DFT results

* O8SrTi4 (#166): OFR2 electronic DOS in a window of about ±0.4 eV centered on the Fermi energy 0.594 states/eV per atom
* Ce5Fe2B6 (R-3m), neutral Ce vacancy (17-fold site), 52-atom cell: HISS (remark: doubtful: this method may have relaxed the cell to another structure than the given one) electronic DOS in a window of about ±0.4 eV centered on the Fermi energy 0.447 states/eV per atom
* LaNiO2 (#123), substitutional chlorine impurity at the oxygen site (Cl(O)), 1 out of 16: HSE06 hybrid DFT electronic DOS in a window of about ±0.4 eV centered on the Fermi energy 0.072 states/eV per atom, net spin magnetization integrated over the cell 0.000 Bohr magnetons, largest atomic spin magnetic moment 1.091 Bohr magnetons
* AuMg4Sn (#166), neutral gold self-interstitial (Au(i)), simulation box of 24 atoms: rMS-RPBEl electronic DOS in a window of about ±0.4 eV centered on the Fermi energy 0.348 states/eV per atom
* Cu2La2Mg (#127), neutral copper on the magnesium site (Cu(Mg)), simulation box of 30 atoms: BEEF-vdW electronic DOS in a window of about ±0.4 eV centered on the Fermi energy 0.956 states/eV per atom
* Ba2Ge4IrPt3 (#115): HSE06 hybrid DFT electronic DOS in a window of about ±0.4 eV centered on the Fermi energy 0.436 states/eV per atom
* CHfRu3 (#221), substitutional phosphorus impurity at the carbon site (P(C)), 1 out of 8: HSE06 hybrid DFT electronic DOS in a window of about ±0.4 eV centered on the Fermi energy 0.231 states/eV per atom
* ZrCu2Si2 (Fmmm): r2SCAN meta-GGA electronic DOS in a window of about ±0.4 eV centered on the Fermi energy 0.235 states/eV per atom
* CaGa2Ru (#62): DFT (PBEsol) electronic DOS in a window of about ±0.4 eV centered on the Fermi energy 0.509 states/eV per atom, arithmetic mean of the Voigt and Reuss shear moduli 34.42 GPa, Hill-averaged Young's modulus 92.32 GPa, Poisson's ratio (Hill) 0.341, longitudinal acoustic velocity (polycrystalline average) 4.754 km/s, transverse wave speed cT in a polycrystalline solid 2.335 km/s
* Eu2Zn4SiGe3 (Amm2): DFT (PBEsol) electronic DOS in a window of about ±0.4 eV centered on the Fermi energy 0.785 states/eV per atom, spin polarisation near the Fermi level 60.83 %, maximum zone-centre vibrational frequency of the computational cell 349.7 cm⁻¹, largest atomic spin magnetic moment 6.796 Bohr magnetons
* Ti3Mn8Ga (P3m1): r2SCAN meta-GGA electronic DOS in a window of about ±0.4 eV centered on the Fermi energy 1.046 states/eV per atom
* ZrCo4Cu (F-43m), Pd substituting for Cu, 1 in 4: r2SCAN meta-GGA electronic DOS in a window of about ±0.4 eV centered on the Fermi energy 0.931 states/eV per atom, spin polarisation near the Fermi level -57.93 %, net spin magnetization integrated over the cell 23.19 Bohr magnetons, largest atomic spin magnetic moment 1.732 Bohr magnetons